InGaZnO4 (amorphous, quench rate = 270 K/ps), Zn atom (bonded to 4 O; 1.85 Å from the defect) at an O vacancy (charge +2; the missing O was bonded to 1 In and 2 Zn; nearest metals Zn at 1.9 Å, Zn at 2.3 Å, In at 2.4 Å, Zn at 3.3 Å and In at 3.3 Å) by HSE06 on r2SCAN geometries (remark: such values missed their lab check; a learned potential made the glass) => quadrupole coupling C_Q of ⁶⁷Zn 34.5 MHz